{"formula": "Co2ZnSi", "case": "(110) surface slab, about 11 Å thick (on the ordered crystal's own axes), with Ir for the outermost Co", "xc": "PBEsol", "work function [eV]": 5.0}
{"formula": "Ta2Rh(101) surface", "sg": "I4/mcm, No. 140", "case": "11.9 Å film", "xc": "v2-sregTM", "work function [eV]": 4.5}